With transition-state theory on optB88-vdW//r²SCAN+rVV10, we obtain for the reaction Ru(tmm)(CO)3 → C7H5O3Ru* + H* (by C-H scission, and then H2O leaves to the gas; Ru(tmm)(CO)3 = tricarbonyl(trimethylenemethane)ruthenium) at a full inhibitor layer of (dimethylamino)trimethylsilane (bound by SiMe3(NMe2) + H* → SiC3H9* + C2H7N; 2.8 per nm²) on (0001) surface of wurtzite CoO bearing 5.7 bridging OH groups per square nanometre, representing cobalt native oxide (1.40 nm² cell, gas at 10 Pa) (remark: not checked against measurements; an unconfirmed saddle; this method nearly closes the oxide's gap; with estimated vibrations) a log10 of the net rate per site in s⁻¹, ignoring competing reactions (150 °C) of -37.5, a log10 of the net rate per site in s⁻¹, ignoring competing reactions (250 °C) of -29.8 and a log10 of the net rate per site in s⁻¹, ignoring competing reactions (350 °C) of -24.5.
Calculations on the reaction [C9H15N2]* + Ru(tmm)(CO)3 → [C9H15N2]Ru(tmm)(CO)2* + CO (Ru(tmm)(CO)3 = tricarbonyl(trimethylenemethane)ruthenium) at a full inhibitor layer of 1,3-diisopropylimidazol-2-ylidene (bound by IiPr → C9H15N2* + ½ H2; 1.7 per nm²) on bare TiN(100) slab (1.78 nm² cell, gas at 10 Pa) with transition-state theory on r²SCAN+rVV10 (remark: not checked against measurements; from a constrained structure, not a true saddle; its electronic state is in doubt; the final products' energy is unknown; with estimated vibrations) yield a log10 of the net rate per site in s⁻¹, ignoring competing reactions (150 °C) of -48.8, a log10 of the net rate per site in s⁻¹, ignoring competing reactions (250 °C) of -39.9 and a log10 of the net rate per site in s⁻¹, ignoring competing reactions (350 °C) of -33.9.
Calculations on the reaction [C6H6N]* + AlCl3 → Cl* + [C6H6N]AlCl2* at a full inhibitor layer of aniline (bound by aniline → C6H6N* + ½ H2; 2.7 per nm²) on bare (110) face of tungsten (1.48 nm² cell, gas at 10 Pa) with transition-state theory on r²SCAN+rVV10 (remark: not checked against measurements; the product can fall back, so it assumes a further step that takes 1 s; with estimated vibrations) yield a log10 of the net rate per site in s⁻¹, ignoring competing reactions (150 °C) of -3.5, a log10 of the net rate per site in s⁻¹, ignoring competing reactions (250 °C) of -2.8 and a log10 of the net rate per site in s⁻¹, ignoring competing reactions (350 °C) of -2.4.
Calculations on the reaction Ru(acac)3 → Ru(acac)2* + acac* (Ru(acac)3 = tris(acetylacetonato)ruthenium) on bare cubic-phase TaN(100) with a distortion (1.54 nm² cell) with r²SCAN+rVV10 (remark: this method missed its lab check on barriers; a structure isn't fully relaxed; from a constrained structure, not a true saddle; the ideal slab's distortion is peculiar to this cell) yield a transition-state energy (relative to the separated reactants) of -6.32 eV.
Calculations on the reaction RuO4 → RuO3* + O* at a full inhibitor layer of 1-octanethiol (bound by OctSH → C8H17S* + ½ H2; 5.7 per nm²) on bare (0001) face of ruthenium (1.57 nm² cell) with rev-vdW-DF2//r²SCAN+rVV10 (remark: not checked against measurements; from a constrained structure, not a true saddle; the inhibitors move aside, over an unknown barrier; the top may be a constrained point on the way into the layer) yield a transition-state energy (relative to the separated reactants) of 0.34 eV and a shift of the transition-state energy by the inhibitor (inhibited less uninhibited surface, each at its best site) of 4.87 eV.
Calculations on the reaction N-H* + Hf(MeCp)2Me(OMe) → N-Hf(MeCp)2Me* + MeOH (Hf(MeCp)2Me(OMe) = methoxo(methyl)bis(methylcyclopentadienyl)hafnium) on Si(100)-(2×1), with one NH2 and one H on each dimer, and every NH2 on the same side of the row (1.18 nm² cell) with rev-vdW-DF2//r²SCAN+rVV10 (remark: r2SCAN+rVV10 missed its lab check on barriers; a lower path may exist) yield a transition-state energy (relative to the separated reactants) of 0.37 eV.
Calculations on the reaction F* + HfCl4 → Cl* + HfFCl3 on amorphous HfO2 with 6.7 F per nm² (1.19 nm² cell) with r²SCAN+rVV10 (remark: not checked against measurements; one patch of a glass that a learned potential made; the slab has a lower form) yield a reaction energy (from the separated reactants to the adsorbed products) of -1.79 eV, a reaction energy (from the separated reactants to the separated products) of 0.05 eV and a desorption energy of the gaseous product of 1.84 eV.
With transition-state theory on optB88-vdW//r²SCAN+rVV10, we obtain for HfCl4 adsorbed on a full inhibitor layer of phenol (bound by phenol + OH* → C6H5O* + H2O; 4.1 per nm²) on amorphous SiO2 with 4.1 OH per nm² (1.45 nm² cell) (remark: not checked against measurements; one patch of a glass that a learned potential made; the slab has a lower form; with estimated vibrations) a Arrhenius activation energy of molecular desorption (250 °C) of 0.60 eV, a log10 of the rate constant of molecular desorption in s⁻¹ (150 °C) of 9.3, a log10 of the rate constant of molecular desorption in s⁻¹ (250 °C) of 10.7 and a log10 of the rate constant of molecular desorption in s⁻¹ (350 °C) of 11.6.